MACE-MPA-0 (machine-learned potential) predicts that RbCa2TaO5 (space group Immm) has an average volume per atom of 15.1 A^3/atom.
r²SCAN+SOC predicts that Ti3GeN2 (space group P63/mmc, no. 194) has an average volume per atom of 11.6 A^3/atom.
GGA-PBEsol predicts that intermetallic ZrSc3Fe2Pd2 (space group I4mm, no. 107) has an average volume per atom of 16.1 A^3/atom.
PET-OMat-S (machine-learned potential) gives BaAuAgSn2 (space group F222) an average volume per atom of 27.7 A^3/atom.
DFT-LDA predicts that NbGe (niobium germanide) (space group P63/mmc, no. 194) has an average volume per atom of 17.3 A^3/atom.
PET-MAD-S 1.6+D3(BJ) (machine-learned potential) predicts that SrCu2Te2 (strontium copper telluride) (space group I4/mmm, no. 139) (-1.2% uniaxial strain along [100]) has an average volume per atom of 23.6 A^3/atom.
GGA-PBEsol predicts that Ta2AlC MAX phase (space group P63/mmc, no. 194) (+1.2% biaxial strain in the (10-10) plane) has an average volume per atom of 14.3 A^3/atom.
PET-OMAD-S+D3(BJ) (machine-learned potential) gives aluminum niobate (space group F-43m, no. 216) (at 2 GPa) an average volume per atom of 23.1 A^3/atom.